Simulation summary

1. Nb2W2S5Se3 in P3m1: PBE+D3(BJ) volume 18.9 Å³ per atom
2. ε-CoSi: GFN1-xTB (tight binding) volume 11.5 Å³ per atom
3. MoSe2, sheet, +1.5% biaxial strain in its plane: DFT (r2SCAN) ionization energy 5.65 eV
4. hexagonal antiperovskite Ba₃NaN: MS2 (remark: doubtful) density of states within about 0.2 eV of the Fermi level 0.723 states/eV per atom
5. ordered In₀.₅Ga₀.₅Te in R3m: r2SCAN+D3(BJ) (remark: doubtful: it includes the strain energy of another functional's geometry) formation energy -0.41 eV per atom
6. MgGeO₃ in R32: mBJ (remark: doubtful) hole mass (harmonic mean over directions) 3.323 m_e
7. Al₂B₂N₃As in Pmm2, at p = 8 GPa: rVV10 longest distance from As to its first shell of neighbours 2.002 Å, change in volume -16.29 %
8. ordered GaAs₀.₄Sb₀.₆ in R3m, under biaxial strain of -1% in the (0001) plane: SevenNet-l3i5+D3(BJ) (machine-learned potential) volume 25.5 Å³ per atom